Q: What does HSE06 (partly with r²SCAN force constants) + T-matrix and Boltzmann transport give for substitutional copper on the zinc site in wurtzite ZnO (charge +1, 2 unpaired electrons, no free-carrier scattering, 1e20 defects/cm³, 300 K, relaxation-time approximation) (remark: the same calculation in r2SCAN missed its lab check on dopants that give free carriers; the defect's scattering is probably a little low; leaves out scattering by the defect's spin or reorientation; the change in the bonds probably reaches beyond the atoms calculated; from a small supercell, whose images affect the defect strongly)?
A: The frequency below which phonons carry 50% of the heat is 2.1 THz and the phonon MFP at 50% thermal conductivity accumulation is 98 nm.